{"compound": "CsNb4Cl11", "space_group": "Pmma", "method": "r2SCAN+SOC", "valence spin splitting [meV]": 0.00, "valence spin splitting coefficient α [eV Å]": 0.00, "conduction spin splitting [meV]": 0.00, "conduction spin splitting coefficient α [eV Å]": 0.00}
{"compound": "MgZn3", "space_group": "R-3m", "method": "r²SCAN", "mean Bader basin volume (Mg) [Å³]": 6.8, "mean Bader basin volume (Zn) [Å³]": 18.9}
{"compound": "Pu3BaCs2O12", "space_group": "P-1", "method": "r2SCAN+U", "other spins edge below the valence band top [eV]": 0.24, "other spins edge above the conduction band bottom [eV]": 0.05}
{"compound": "CoPTe", "space_group": "Pca2_1", "method": "r²SCAN", "electron effective mass [m_e]": 1.30}
{"compound": "C11H13NO", "space_group": "P2_1", "method": "r²SCAN", "r2SCAN gap without the coupling [eV]": 3.80}
{"compound": "Ir3RhY2Si4", "space_group": "P-4m2", "method": "r²SCAN", "colour CIELAB (L*)": 75, "colour CIELAB (a*)": 2, "colour CIELAB (b*)": 5, "colour CIELAB (C*)": 5}
{"compound": "FeMnF4", "space_group": "Pnc2", "method": "r2SCAN+U", "electron density of states mass [m_e]": 0.53, "effective density of conduction states at 300 K [per cm³]": 9.6e+18, "distance to the next conduction band of its spin [eV]": 0.54, "hole mass [m_e]": 27, "hole density of states mass [m_e]": 22, "effective density of valence states at 300 K [per cm³]": 2.6e+21}
{"compound": "Sn5Zn4Rb6S17", "space_group": "I-4m2", "method": "r2SCAN+rVV10", "electrons per atom (filled shells, Sn 5p)": 2.0, "electrons per atom (filled shells, S 3p)": 4.9, "band centre from the valence band top (filled shells, S 3p) [eV]": -1.69}